First-principles data

## a parallel bilayer of WSe2 in AbA BcB stacking, at -1% biaxial strain, sites lettered from the bottom, anions in capitals
r2SCAN+rVV10 results
remark: not checked against measurements
electron transfer between the layers (positive when the upper layer gains electrons): 1.27 ×10¹² cm⁻²

## rhombohedral-stacked WS2 bilayer in the AbA BcB configuration, under 4 GPa of vertical compressive stress, atomic planes lettered upward, capitals mark anions
r2SCAN+rVV10 results
remark: not checked against measurements
electron transfer between the layers (positive when the upper layer gains electrons): 3.71 ×10¹² cm⁻²